PBEsol gives a neutral Zn vacancy in Ag4Zn2Al in Cmmm (28-atom supercell, referenced to the pure elements) an E_f of 0.84 eV.
PBEsol predicts that the Ag4Si(110) surface in P-42_1c (slab thickness = 7.7 Å) has a surface energy of 1.02 J/m2.